DFT results

Compound & Space group & System & Functional & Result \\
\hline
FeNi2 & I4/mmm & (001) surface, 21.2 Å film & DFT (PBE) & N(E) within ~0.2 eV of EF 0.867 states/eV per atom; spin polarization ratio near the Fermi energy -59.79 %; maximum local spin moment 2.662 μ_B \\
polar lithium osmate & - & - & DFT (PBE) & N(E) within ~0.2 eV of EF 0.555 states/eV per atom \\